Calculated properties

Q: What does r²SCAN+rVV10 give for initially bare Pd(111), after adsorbing 3.8 O per nm² (0.79 nm² cell) (remark: from a provisional projection; its electronic state is in doubt; r2SCAN+rVV10's magnetism here may be an artefact)?
A: The back-bond strength as mean ICOHP before modification, Pd–Pd bonds that stay intact at surface Pd bonding to 1 added O is -0.91 eV and the ⟨ICOHP⟩ of intact Pd–Pd backbonds, after modification, surface Pd with 1 added O is -0.81 eV.